Si-C bond cleavage of the SiF$_3$-CF$_3$ cluster by the HF$_2$⁻ anion in aqueous solution (pristine or plasma-exposed low-k film model), 3 further explicit waters, etchant at 1 mol/L, associative path by ωB97M-V/C-PCM//B3LYP-D4 (remark: this method missed its lab check) -> free energy of activation ΔG$_{act}$ (25 °C, max. rise from reactants or any prior minimum) 107.2 kJ mol⁻¹, lg(k/s⁻¹) per bond from Eyring theory at 25 °C and c(etchant) = 1 mol/L -6.0
Ge–Si bond cleavage in Ge(SiH$_3$)(OH)F-SiH$_3$ (a cluster model of SiGe) by HF$_2$⁻ in aqueous solution, 3 further explicit waters, etchant at 1 mol/L, an alternative to the lowest path found, associative path by ωB97M-V/SMD//B3LYP-D4 (remark: this method missed its lab check; rough, as a constrained structure stands in for a saddle; ωB97M-V's barriers for Ge and SiGe are far above those from measured etch rates) -> free energy of activation ΔG$_{act}$ (25 °C, max. rise from reactants or any prior minimum) 143.7 kJ mol⁻¹